Q: What does DFT-r2SCAN give for ZrTaCu2 in P4mm, tetragonal (at a pressure of 6 GPa)?
A: The density of states within about 0.4 eV of the Fermi level is 0.800 states/eV per atom.

Experiment gives LaMnO3 (Pnma) an ordered moment of 3.7 μB (orthorhombic, for Mn, 4.2 K).
Task: estimate the DFT-PBEsol result for lanthanum manganite in Pnma, orthorhombic.
Answer: density of states within about 0.4 eV of the Fermi level 0.227 states/eV per atom, spin polarisation near the Fermi level 1.03 % and largest spin moment on one atom 3.125 μB

Task: estimate the DFT (LDA) result for MnCoPt2 in Pmmm.
Answer: density of states within about 0.4 eV of the Fermi level 1.121 states/eV per atom and largest spin moment on one atom 3.236 μB

Task: estimate the DFT-PBE result for MnFeNi2 in Pmmm, orthorhombic (+2% biaxial strain parallel to (001)).
Answer: density of states within about 0.4 eV of the Fermi level 0.833 states/eV per atom and largest spin moment on one atom 3.360 μB

Task: estimate the DFT (LDA) result for Sn2Pt2SSe7 in P3m1, trigonal.
Answer: density of states within about 0.4 eV of the Fermi level 0.185 states/eV per atom

Task: estimate the DFT (LDA) result for Co7AuIn4 in P2/m, monoclinic.
Answer: density of states within about 0.4 eV of the Fermi level 1.301 states/eV per atom, spin polarisation near the Fermi level -53.63 % and largest spin moment on one atom 1.755 μB

Task: estimate the optB88-vdW result for Ba2LaAg3O7 in Pmmm, orthorhombic.
Answer: density of states within about 0.4 eV of the Fermi level 0.229 states/eV per atom

Q: What does DFT-PBEsol give for Nb3V3S8 in Pm, monoclinic (+1.2% biaxial strain parallel to (100))?
A: The density of states within about 0.4 eV of the Fermi level is 0.501 states/eV per atom, the energy relative to the unstrained cell is 2.756 meV/atom and the mean in-plane stress, positive in tension is 2.195 GPa.